Simulation summary

[hybrid DFT (HSE06)] Ga-on-As defect near the interface of Al₂O₃ on an As-terminated GaAs(001) substrate, 3.4 Å into the GaAs from interface 2, the lower As-terminated (001) face of GaAs against Al2O3, at a site bonded to 4 Ga (remark: one site in one model; this method missed its lab check): energy of the -1/-2 transition level relative to the valence-band edge of GaAs = 0.82 eV, energy from the -1/-2 defect transition level up to the GaAs CBM = 0.43 eV, defect level (-1/-2) above EV of a-Al₂O₃ = 4.48 eV, E_CBM(a-Al₂O₃) − ε(-1/-2) = 0.96 eV